Simulation summary

With r2SCAN+rVV10, we obtain for the (10-1) surface of CaYAuTe3 (P21/m) (ending in Ca over Te) an outward shift δz of outer Ca atoms with respect to mid-slab of -0.67 Å. With DFT (r2SCAN), we obtain for the (11-20) facet of ternary skutterudite Rh2Ge3Se3 (top layer half a plane of Rh4Ge2Se2, then Ge2Se2) an outward shift δz of outer Ge atoms with respect to mid-slab of -0.34 Å, an outward shift δz of outer Rh atoms with respect to mid-slab of -0.20 Å and an outward shift δz of outer Se atoms with respect to mid-slab of 0.01 Å. With DFT (r2SCAN), we obtain for the (011) surface of SrCd2 (Imma) (ending in Sr over Cd) an outward shift δz of outer Sr atoms with respect to mid-slab of -0.04 Å. With DFT (r2SCAN), we obtain for the (211) facet of A15 V3Sb (Pm-3n) (top layer V, then VSb) an outward shift δz of outer V atoms with respect to mid-slab of -0.33 Å. Calculations on the (111) facet of B2 RuZr (top layer half a plane of Ru, then Zr) with DFT (r2SCAN) yield an outward shift δz of outer Ru atoms with respect to mid-slab of -0.44 Å. With DFT (r2SCAN), we obtain for the (10-1) facet of V3BiSr2O11 (P-1) (top layer O, then O, O, SrO, SrVO, BiVO2 and V) an outward shift δz of outer O atoms with respect to mid-slab of 0.00 Å. With DFT (r2SCAN), we obtain for the (10-1) facet of WYN3 (P21/m) (top layer N, then Y) an outward shift δz of outer N atoms with respect to mid-slab of -0.13 Å. With DFT (r2SCAN), we obtain for the (110) facet of SrO2 (C2/c) (top layer O, then Sr) an outward shift δz of outer O atoms with respect to mid-slab of -0.30 Å. Calculations on the (100) facet of CsLaS2O8 (P21/c) (top layer Cs, then 2 O) with DFT (r2SCAN) yield an outward shift δz of outer Cs atoms with respect to mid-slab of -0.32 Å. Calculations on the (100) surface of Sr2CaMoO6 (Pmmn) (ending in half a plane of O over O, Sr2CaMoO2, O and 2 O) with DFT (r2SCAN) yield an outward shift δz of outer O atoms with respect to mid-slab of -0.50 Å. With DFT (r2SCAN), we obtain for the (0001) surface of Li5In4 (P-3m1) (ending in half a plane of Li over Li and In) an outward shift δz of outer Li atoms with respect to mid-slab of -0.27 Å. With DFT (r2SCAN), we obtain for the (001) facet of Ga3PdMg3 (C2/m) (top layer MgGa, then Ga) an outward shift δz of outer Mg atoms with respect to mid-slab of 0.01 Å and an outward shift δz of outer Ga atoms with respect to mid-slab of 0.09 Å. Calculations on the (100) facet of CuLaBaO3 (Cmcm) (top layer CuLaBaO3, then CuLaBaO3) with DFT (r2SCAN) yield an outward shift δz of outer Ba atoms with respect to mid-slab of 0.21 Å, an outward shift δz of outer La atoms with respect to mid-slab of -0.23 Å and an outward shift δz of outer Cu atoms with respect to mid-slab of -0.08 Å. Calculations on the (010) facet of V2CuAg2BaO8 (P-1) (top layer O, then O, Ag and AgVO) with DFT (r2SCAN) yield an outward shift δz of outer O atoms with respect to mid-slab of -0.61 Å. With DFT (r2SCAN), we obtain for the (10-11) surface of YMg2Ni9 (R-3m) (ending in half a plane of Y over Ni) an outward shift δz of outer Y atoms with respect to mid-slab of -0.18 Å. Calculations on the (10-10) facet of TiU2 (P6/mmm) (top layer U, then Ti) with DFT (r2SCAN) yield an outward shift δz of outer U atoms with respect to mid-slab of -0.20 Å. Calculations on the (10-12) facet of VSe (P63/mmc) (top layer Se, then 2 V) with DFT (r2SCAN) yield an outward shift δz of outer Se atoms with respect to mid-slab of 0.03 Å. Calculations on the (110) surface of Tm2Ni2Sn (P4/mbm) (ending in half a plane of Sn over Tm) with DFT (r2SCAN) yield an outward shift δz of outer Sn atoms with respect to mid-slab of -0.11 Å. With DFT (r2SCAN), we obtain for the (11-20) facet of RhSr4O6 (R-3c) (top layer 2 Sr, then 2 O) an outward shift δz of outer Sr atoms with respect to mid-slab of -0.26 Å. Calculations on the (001) surface of YAg(CO3)2 (C2/c) (ending in O over O and CO) with DFT (r2SCAN) yield an outward shift δz of outer O atoms with respect to mid-slab of -0.32 Å. Calculations on the (100) facet of K3O3N (I4cm) (top layer K, then O) with DFT (r2SCAN) yield an outward shift δz of outer K atoms with respect to mid-slab of -0.20 Å. With DFT (r2SCAN), we obtain for the (10-10) surface of La5RuPb3 (P63/mcm) (ending in Pb over La) an outward shift δz of outer Pb atoms with respect to mid-slab of -0.19 Å. With DFT (r2SCAN), we obtain for the (001) surface of SrPdIn (Pnma) (ending in In over Pd) an outward shift δz of outer In atoms with respect to mid-slab of -0.18 Å. Calculations on the (110) surface of stannite Cu2HgSiTe4 (I-42m) (ending in half a plane of Cu over Te) with r2SCAN+rVV10 yield an outward shift δz of outer Cu atoms with respect to mid-slab of -0.74 Å.